Crystal; System; Theory; Remark; Result
wurtzite CdSe (P63mc) with In on 1.39% of the Cd sites (2.4×10²⁰ cm⁻³); periodic array of neutral dopants, at the undoped r2SCAN+rVV10 lattice, no spin-orbit coupling; TASK on r²SCAN geometries; the same calculation in HSE06 missed its lab check; "E_F − E_V 2.653 eV; blue shift of the absorption edge 0.663 eV; optical effective mass of electrons m*_opt 0.309 mₑ; Drude plasma frequency 1.04 eV"
heavily Si-doped GaAlAs2 (P-4m2) with 6.25% substitution on the Al sublattice (6.8×10²⁰ cm⁻³); ordered alloy, periodic array of neutral dopants, at the undoped r2SCAN lattice, no spin-orbit coupling; TASK on r²SCAN geometries; "the same calculation in HSE06 missed its lab check; the sampled k-points may miss some valleys"; "E_F − E_V 2.409 eV; optical effective mass of electrons m*_opt 0.359 mₑ; Drude plasma frequency 1.62 eV"